Computed values

crystal, case, method, result
InP, "substitutional sodium impurity at the indium site, defect charge -1, electron spin 1/2, point symmetry close to C_3v", PBEsol on HSE06 geometries, total spin-up minus spin-down population of the In atoms 0.04 electrons; total spin-up minus spin-down population of the Na atoms 0.04 electrons; total spin-up minus spin-down population of the P atoms 0.92 electrons
bixbyite In2O3, "substitutional technetium impurity at the indium site, q = +3, S = 1/2, 6-fold coordinated In site with a mean O–In distance of 2.19 Å, approximate C2 symmetry", DD-PBE0 on HSE06 geometries, total spin-up minus spin-down population of the In atoms 0.03 electrons; total spin-up minus spin-down population of the O atoms 0.20 electrons; total spin-up minus spin-down population of the Tc atoms 0.78 electrons